DFT results

Calculations on wz-Al$_{0.75}$Sc$_{0.25}$N with a cation-site Ga concentration of 50% (stress-free, one quasi-random Ga24Sc12Al12N48 cell, uniform polarization reversal through the layered hexagonal structure) with HSE06 on r2SCAN+rVV10 geometries yield a theoretical band gap (at the transition state) of 3.19 eV. With HSE06, we obtain for polar orthorhombic HfO$_2$ whose cation sites are 6.25% Y and 6.25% Gd, with 3.12% of the O sites vacant to compensate (stress-free, one quasi-random Hf28Y2Gd2O62 cell) (remark: not checked against measurements; 4f levels left out) a theoretical band gap (counting any defect levels) of 5.37 eV. Calculations on Ti-doped antipolar orthorhombic Pbca Hf$_{0.5}$Zr$_{0.5}$O$_2$ with 6.25% of the cation sites occupied by Ti (clamped to the polar phase's (001) plane at +3% biaxial strain, in its own lowest orientation, one quasi-random Hf15Zr15Ti2O64 cell) with LDA (remark: not checked against measurements) yield a theoretical band gap (counting any defect levels) of 2.91 eV. With HSE06 on r2SCAN+rVV10 geometries, we obtain for Ga-substituted rutile TiO$_2$ (24-f.u. supercell, 2 Ga_Ti, 1 oxygen vacancy) (lowest arrangement found, stress-free, space group Amm2) (remark: not checked against measurements) a theoretical band gap of 3.46 eV. With HSE06 on r2SCAN+rVV10 geometries, we obtain for the antipolar o-phase of HfO$_2$ with space group P 2_1/b 2_1/c 2_1/a (Pbca) (clamped to the polar phase's (111) plane at -3% biaxial strain, in its own lowest orientation) (remark: not checked against measurements) a theoretical band gap of 6.07 eV. Calculations on wurtzite GaN with Sc on 25% of the cation sites ((0001) film at 0% biaxial strain, one quasi-random Ga36Sc12N48 cell, lowest unconstrained path found for polarization reversal in 48 formula units) with HSE06 on r2SCAN+rVV10 geometries yield a theoretical band gap (at the transition state) of 3.39 eV. Calculations on polar orthorhombic (Pca21) ZrO2 with Bi on 12.5% of the cation sites and compensating vacancies on 3.12% of the O sites (stress-free, one quasi-random Zr28Bi4O62 cell, uniform polarization reversal with oxygen crossing the cation planes, through Pbcm) with HSE06 on r2SCAN+rVV10 geometries yield a theoretical band gap (at the transition state) of 3.47 eV. With HSE06 on r2SCAN+rVV10 geometries, we obtain for a stack of MoS2, WS2 and WS2 (bottom to top) in AbA CaC BcB stacking (sites lettered from the bottom, anions in capitals, strained to a common lattice) (remark: not checked against measurements) a theoretical band gap of 1.48 eV.